{"compound": "supported Sn_3 cluster on Mo(110) with a half-monolayer (2×1) adlayer of O in 3-fold hollows", "system": "most stable flat-lying geometry", "method": "r2SCAN+rVV10", "shortest Sn-Sn distance within the cluster [Å]": 3.01, "shortest distance to a surface O atom [Å]": 2.29, "net Bader charge on the cluster [e]": 1.09, "net Hirshfeld spin moment on the cluster [μB]": 0.0, "adhesion energy against the free cluster frozen in this shape (positive if bound) [eV]": 7.02}